Computed values

cubic AgCaH6Rh (F-43m), +1.5% uniaxial strain along [001], other dimensions held; DD-r²SCANH; calculated band-gap energy: 3.94 eV
LiAlSn2O6 (R3); DFT-PBEsol; ΔH_f: -2.13 eV atom⁻¹